Simulation summary

crystal & symmetry & case & method & work function φ [eV] & experiment \\
\hline
HfTiGeSi3 & C2 & (100) slab, 6.5 Å slab & DFT-PBEsol & 4.18 & - \\
MoAl5 & P6322 & (10-10) surface, 8.5 Å film & DFT (LDA) & 4.27 & - \\
Si3CGe2 & P3m1 & (11-20) slab, 5.4 Å slab & DFT (LDA) & 5.03 & - \\
hexagonal tungsten disilicide & - & (11-20) slab, 5.3 Å slab & DFT (LDA) & 4.88 & WSi2 (I4/mmm): work function 4.7 eV (300 K) \\